Relaxed structures from a DFT study of a Si vacancy near the interface of Si3N4 on Si(001)

They can include metastable forms and reference structures, such as a clean host or a free molecule. Learned potentials proposed many of the starting structures, and made any amorphous part.

A periodic cell (H36N144Si325, charge +1, net moment 1 μB), relaxed in HSE06:
505
Lattice="11.5491 11.5491 0 -11.5491 11.5491 0 0.5542 0.4135 28.1478" pbc="T T T"
Si -4.998 8.946 0.032
Si 6.554 8.95 0.023
H -4.336 14.115 -0.001
H 7.188 14.133 0.019
N -0.137 5.016 0.114
N -5.005 10.634 0.134
N 6.549 10.638 0.123
N -4.674 15.082 0.057
N 6.859 15.103 0.073
N -0.127 16.561 0.12
H 0.091 17.541 0.248
H 0.087 5.994 0.251
N -7.504 15.499 0.472
N 4.034 15.507 0.478
N -7.402 11.773 0.579
N 4.152 11.773 0.576
Si -1.844 12.006 0.805
Si 9.705 12.014 0.795
Si -1.628 4.561 0.978
Si -1.84 8.48 0.964
Si -1.618 16.108 0.988
Si -1.836 20.031 0.961
Si 2.488 3.471 1.144
Si -9.01 11.527 1.239
Si 2.545 11.525 1.239
Si 2.483 15.019 1.153
Si -5.907 15.353 1.223
Si 5.626 15.376 1.242
Si 2.818 7.731 1.351
Si -5.919 11.41 1.419
Si 5.64 11.416 1.409
Si 2.809 19.282 1.36
Si -6.348 7.847 1.563
Si 5.213 7.84 1.551
Si -1.59 2.379 2.212
Si -1.589 13.92 2.224
Si 2.123 5.668 2.348
Si -1.789 6.399 2.373
Si 2.125 17.224 2.374
Si -1.767 17.954 2.381
Si -1.925 10.211 2.489
Si 9.63 10.217 2.481
Si -5.66 17.368 2.511
Si -5.7 5.838 2.563
Si 2.162 9.647 2.589
Si -9.391 9.651 2.592
Si -5.573 13.463 2.591
Si 5.977 13.472 2.583
Si -9.284 13.365 2.706
Si 2.263 13.36 2.711
Si 5.71 9.684 2.932
Si -5.85 9.682 2.951
Si 0.176 6.072 3.697
Si -3.524 13.712 3.731
Si 8.029 13.736 3.716
Si 0.19 17.625 3.725
Si 0.197 2.175 3.78
Si -3.686 6.069 3.782
Si 0.093 9.895 3.773
Si 0.197 13.71 3.795
Si -3.665 17.601 3.771
Si 0.09 21.451 3.771
Si 3.97 5.785 3.882
Si 7.823 9.859 3.947
Si -3.735 9.857 3.961
Si 3.922 17.38 3.962
Si -7.422 13.482 4.077
Si 4.137 13.499 4.067
Si 3.84 9.75 4.229
Si -7.727 9.755 4.244
Si -3.63 4.094 5.121
Si 0.178 4.132 5.106
Si 0.152 7.939 5.145
Si -3.622 15.631 5.121
Si 0.18 15.672 5.121
Si 0.173 0.25 5.181
Si 7.827 7.902 5.236
Si -3.669 11.823 5.237
Si 0.155 11.785 5.201
Si 7.856 11.833 5.207
Si 0.176 19.512 5.165
Si 3.938 7.709 5.315
Si -3.722 7.9 5.256
Si -7.498 15.494 5.295
Si 4.036 15.497 5.318
Si 3.859 19.33 5.438
Si -7.569 11.672 5.529
Si 3.992 11.687 5.502
Si -1.725 4.076 6.511
Si 2.07 4.086 6.542
Si -1.724 15.605 6.521
Si -1.733 19.37 6.544
Si 5.919 7.836 6.601
Si -5.65 7.858 6.624
Si -1.757 7.867 6.559
Si 2.012 7.87 6.612
Si -1.751 11.732 6.609
Si 9.809 11.796 6.568
Si -5.53 15.585 6.56
Si 2.055 15.615 6.577
Si 6.013 15.596 6.567
Si -5.553 11.741 6.701
Si -9.571 11.802 6.728
Si 2.002 11.776 6.698
Si 6.003 11.754 6.691
Si 1.899 19.55 6.801
Si 9.542 9.797 7.755
Si -1.734 2.18 7.924
Si -1.743 5.956 7.94
Si -1.738 13.7 7.927
Si 2.057 2.226 7.96
Si -5.591 5.942 7.971
Si 5.961 5.93 7.962
Si 2.053 5.96 7.959
Si -5.635 9.768 7.994
Si -1.766 9.771 7.959
Si 2.06 9.785 7.975
Si 5.963 9.762 7.952
Si -5.57 13.706 7.986
Si 2.034 13.728 7.998
Si 5.972 13.712 7.986
Si -1.746 17.482 7.959
Si 2.041 17.521 7.982
Si 1.815 21.555 8.263
Si 0.17 2.11 9.316
Si -3.666 5.949 9.315
Si 0.162 5.912 9.331
Si 4.005 5.962 9.287
Si 4.016 9.777 9.316
Si -7.536 13.716 9.295
Si -3.639 13.698 9.322
Si 4.007 13.713 9.301
Si 7.909 13.706 9.311
Si -3.674 17.483 9.317
Si 0.158 17.455 9.349
Si 4.002 17.517 9.299
Si -3.698 9.74 9.354
Si 0.156 9.732 9.359
Si 7.868 9.732 9.385
Si -7.602 9.806 9.351
Si 0.135 13.687 9.359
Si 0.344 23.062 10.308
Si -3.644 11.732 10.61
Si 0.178 11.71 10.632
Si 4.035 11.739 10.595
Si 7.923 11.74 10.597
Si -7.487 11.756 10.617
Si 0.176 4.026 10.728
Si -3.666 4.065 10.717
Si 4.003 4.075 10.682
Si -3.682 7.815 10.747
Si 0.176 7.796 10.747
Si 4.017 7.844 10.703
Si -3.669 15.606 10.726
Si 3.999 15.625 10.689
Si 4.005 19.402 10.713
Si 0.163 15.589 10.763
Si 0.187 19.245 10.837
Si -3.673 19.337 10.754
Si 9.942 11.549 11.786
Si -9.439 11.705 11.893
Si -5.566 11.775 11.943
Si 5.974 11.763 11.921
Si -1.738 11.656 11.972
Si 2.119 11.743 11.958
Si -5.634 15.631 12.048
Si 5.919 15.629 12.045
Si -1.738 4.035 12.075
Si 2.112 4.063 12.087
Si -5.632 7.825 12.107
Si -1.753 7.764 12.108
Si 2.118 7.818 12.12
Si 5.917 7.821 12.107
Si -1.754 15.606 12.102
Si 2.114 15.619 12.105
Si -1.756 19.294 12.131
Si 2.134 19.35 12.154
Si 9.88 13.515 13.155
Si 2.081 9.844 13.329
Si -5.562 9.864 13.283
Si 5.99 9.863 13.276
Si -9.413 13.616 13.311
Si -1.735 13.591 13.272
Si -5.655 13.675 13.323
Si 5.907 13.664 13.309
Si -1.725 21.293 13.319
Si 2.081 21.393 13.319
Si -1.747 9.74 13.356
Si 2.161 13.639 13.355
Si -1.74 5.887 13.584
Si 2.14 5.915 13.596
Si 5.885 5.903 13.567
Si -1.752 17.434 13.617
Si 2.151 17.452 13.627
Si 5.886 17.453 13.565
Si 7.915 13.517 14.462
Si -3.685 13.562 14.536
Si 0.188 1.998 14.567
Si -7.497 10.012 14.568
Si 4.056 10.01 14.567
Si 0.191 13.563 14.593
Si -3.677 9.724 14.684
Si 7.888 9.736 14.658
Si 0.165 9.767 14.713
Si 0.169 21.314 14.702
Si -7.53 13.716 14.769
Si 4.046 13.729 14.788
Si -3.726 5.821 14.915
Si -3.74 17.377 14.936
Si 0.214 5.909 14.98
Si 0.216 17.459 14.996
Si 4.024 5.91 15.11
Si 4.039 17.453 15.128
Si -3.693 11.71 15.925
Si 7.864 11.711 15.908
Si -7.429 8.208 15.968
Si 4.12 8.207 15.966
Si 0.1 11.716 16.016
Si 11.651 11.711 16.006
Si 7.893 15.242 16.036
Si 0.177 3.768 16.077
Si -3.767 7.846 16.146
Si 7.788 7.864 16.136
Si -7.531 11.817 16.122
Si 4.021 11.816 16.123
Si -3.679 15.274 16.089
Si 0.178 15.325 16.101
Si 0.292 7.966 16.242
Si 0.293 19.52 16.242
Si -7.555 15.335 16.557
Si 4.012 15.338 16.574
H -1.927 9.796 17.114
H 9.625 9.801 17.119
Si -1.738 3.132 17.272
Si -1.8 8.307 17.306
Si -1.856 12.22 17.279
Si 9.698 12.215 17.271
Si -1.745 14.689 17.286
Si -1.798 19.861 17.305
Si 5.913 8.519 17.45
Si 2.358 8.673 17.39
Si -5.514 11.692 17.387
Si 6.04 11.691 17.376
Si -9.554 11.778 17.391
Si 1.996 11.779 17.395
Si 2.359 20.223 17.391
Si -5.639 8.517 17.455
Si -5.377 14.747 17.648
Si 6.189 14.737 17.629
Si 1.816 3.296 17.722
Si 1.821 14.846 17.733
N -5.46 10.119 18.162
N 6.099 10.121 18.154
N -9.435 10.239 18.248
N 2.114 10.238 18.248
N 6.297 13.083 18.448
N 1.632 1.632 18.467
N 2.777 7.426 18.537
N -5.267 13.088 18.459
N 1.635 13.181 18.473
N 2.775 18.976 18.539
N -5.896 7.367 18.73
N 5.654 7.368 18.725
H -5.169 6.662 18.798
H 6.385 6.668 18.806
N -1.731 3.978 18.858
N 1.345 4.512 18.929
H 0.046 7.188 18.876
H -4.731 10.081 18.882
H 6.831 10.083 18.871
N -1.734 15.531 18.872
N -4.893 15.869 18.94
N 6.666 15.864 18.92
N 1.347 16.061 18.939
H 0.046 18.737 18.881
N 4.026 5.09 19.426
Si 4.182 6.825 19.401
N -0.404 9.879 19.43
Si -1.604 11.145 19.394
Si 9.947 11.144 19.39
N 4.027 16.64 19.422
Si 4.181 18.374 19.403
N -0.402 21.427 19.431
Si 1.364 7.327 19.528
Si 1.365 18.878 19.533
Si -1.714 8.709 19.616
Si -1.713 20.258 19.616
Si -3.309 4.055 19.659
Si -0.208 4.235 19.749
Si -3.314 15.606 19.669
Si 1.257 10.142 19.784
Si -0.208 15.784 19.757
Si 1.259 21.692 19.785
Si 0.798 1.359 20.038
Si 0.797 12.908 20.042
N -2.78 10.07 20.12
N 8.771 10.071 20.118
N -0.862 12.41 20.213
N 10.688 12.411 20.208
Si -5.126 13.238 20.219
Si 6.427 13.235 20.21
Si -6.172 15.844 20.185
Si 5.383 15.841 20.169
Si 2.479 4.887 20.254
Si 2.482 16.437 20.257
H -1.481 13.187 20.411
H 10.069 13.188 20.405
N 1.645 8.723 20.539
N 1.647 20.274 20.542
N -3.717 14.169 20.616
N 7.833 14.169 20.609
N 0.518 2.917 20.651
N 5.114 14.248 20.688
N -6.437 14.25 20.702
N 0.516 14.464 20.656
N 1.749 6.325 20.806
N -9.938 11.531 20.796
N 1.609 11.528 20.797
N 1.751 17.875 20.81
H -7.539 10.239 20.888
H 4.008 10.237 20.887
N -2.24 7.76 20.988
H 6.143 8.669 21.048
N -2.238 19.309 20.987
N -3.143 5.045 21.07
H -5.408 8.669 21.05
N -3.145 16.595 21.08
N 4.159 7.163 21.176
N 4.161 18.71 21.177
N -0.592 5.055 21.258
N -0.591 16.604 21.265
Si 2.582 7.714 21.524
N -5.546 12.117 21.512
N 6.004 12.117 21.505
Si 2.585 19.263 21.527
H -5.014 5.779 21.584
Si -3.183 9.218 21.599
Si 8.367 9.219 21.597
N 5.793 16.645 21.643
H -5.017 17.33 21.596
Si -1.944 6.146 21.679
N -4.909 9.234 21.734
N 6.641 9.234 21.731
N -5.76 16.648 21.657
Si -1.943 17.695 21.683
N 3.1 4.372 21.805
N 3.104 15.919 21.804
N -7.545 10.403 21.894
N 4.004 10.403 21.893
Si -0.292 3.48 22.036
Si -0.292 15.027 22.041
Si -3.235 15.137 21.991
Si 8.314 15.138 21.984
Si 4.292 5.696 22.203
Si -8.885 11.477 22.226
Si 2.664 11.476 22.226
Si -6.655 13.343 22.16
Si 4.895 13.345 22.151
Si 4.297 17.241 22.199
Si -5.834 10.58 22.296
Si 5.716 10.58 22.292
N -1.756 2.767 22.371
N -8.37 13.126 22.361
N 3.18 13.126 22.356
N -1.756 14.315 22.377
H 0.051 8.74 22.48
H 0.054 20.289 22.478
Si 2.512 3.109 22.83
H -0.527 11.576 22.813
H 11.024 11.579 22.809
Si 2.513 14.656 22.829
N -0.237 7.955 23.049
N -0.235 19.504 23.048
N 2.414 8.079 23.11
N 2.417 19.627 23.112
N 0.829 3.049 23.213
N -2.569 9.543 23.23
N 8.981 9.543 23.228
N 0.831 14.596 23.216
N -2.263 6.417 23.413
N -2.261 17.968 23.416
N -3.538 15.358 23.702
N 8.009 15.358 23.695
Si -1.728 8.083 23.824
N -9.453 10.846 23.798
N 2.096 10.847 23.799
N -0.657 11.534 23.821
N 10.893 11.536 23.817
N -6.104 13.577 23.821
N 5.445 13.579 23.814
Si -1.725 19.633 23.824
N 4.227 5.941 23.91
Si 1.112 7.428 23.935
N -3.32 12.495 23.873
N 8.23 12.495 23.867
Si -2.432 13.962 23.903
Si 9.117 13.963 23.897
N 4.231 17.485 23.907
Si 1.114 18.976 23.936
N -5.485 10.82 24.008
N 6.065 10.821 24.003
N 1.372 5.788 24.102
N 1.373 17.336 24.102
H 4.429 7.931 24.248
Si -2.317 11.081 24.187
Si 9.234 11.082 24.182
H 4.431 19.481 24.248
Si 2.665 9.257 24.305
Si 2.667 20.806 24.307
N 3.086 3.523 24.373
Si 6.593 12.43 24.444
N 3.087 15.07 24.372
Si -3.154 5.324 24.476
H 0.613 5.274 24.538
Si -4.956 12.428 24.451
H 0.616 16.823 24.539
Si -3.15 16.873 24.479
Si 2.839 5.197 24.746
N -7.252 8.833 24.694
N 4.297 8.834 24.692
Si 2.841 16.744 24.744
Si 0.446 2.755 24.838
Si 0.803 11.549 24.774
Si 0.448 14.302 24.84
Si 0.803 23.099 24.77
N -4.503 6.291 24.894
N -4.502 17.839 24.894
Si 5.496 5.637 25.018
Si 5.496 17.184 25.019
N -1.261 2.528 25.065
N -1.259 14.075 25.069
Si -7.081 14.338 25.07
Si 4.47 14.337 25.068
N 1.402 8.446 25.317
Si -5.99 9.773 25.29
Si 5.56 9.773 25.285
N 1.404 19.994 25.318
N 1.297 1.493 25.535
N -1.452 8.404 25.55
N 1.299 13.04 25.538
N -1.449 19.954 25.549
N -6.315 15.686 25.791
N 5.235 15.684 25.793
N 0.401 4.091 25.908
N -2.743 10.835 25.863
N 8.809 10.838 25.858
N 0.404 15.638 25.909
N -2.441 4.885 26.017
N -2.431 16.438 26.018
N 0.346 10.723 26.147
N 0.345 22.273 26.144
N -4.974 12.55 26.196
N 6.576 12.554 26.188
Si -1.241 3.729 26.252
N -4.569 8.837 26.289
N 6.985 8.837 26.285
Si 0.111 9.048 26.253
N -7.621 13.274 26.318
N 3.929 13.273 26.316
Si -1.237 15.278 26.254
Si 0.112 20.598 26.251
Si -4.781 7.07 26.445
Si 6.772 7.069 26.444
Si -2.731 9.224 26.355
Si 8.822 9.226 26.352
N 2.819 5.334 26.489
N -6.793 10.572 26.534
N 4.761 10.572 26.531
N 2.82 16.881 26.487
N 5.195 6.515 26.565
N 5.193 18.062 26.564
Si -9.239 13.269 26.942
Si 2.312 13.267 26.944
H -7.522 10.037 26.982
H 4.031 10.038 26.98
Si -3.552 11.933 27.042
Si 7.998 11.938 27.032
Si -6.511 12.176 27.006
Si 5.041 12.177 27.002
Si 4.444 5.06 27.07
Si 4.443 16.607 27.071
Si 1.423 4.574 27.164
Si 1.426 16.12 27.164
H -1.294 3.251 27.636
H -1.296 14.804 27.639
Si -2.97 5.091 27.685
N -3.768 6.588 27.703
Si -2.962 16.636 27.686
N -3.763 18.133 27.699
Si 0.444 11.081 27.825
Si 0.444 22.633 27.82
N 2.07 3.185 27.944
N -2.523 12.871 27.914
N 9.023 12.878 27.909
N 2.071 14.732 27.947
N 0.043 9.26 28.022
N -9.521 11.892 28.003
N 2.031 11.89 28.004
N 0.046 20.812 28.02
H -3.169 7.322 28.07
H 2.991 8.332 28.071
N -2.714 9 28.064
N 8.838 9 28.062
H -3.167 18.867 28.071
H 2.974 19.876 28.081
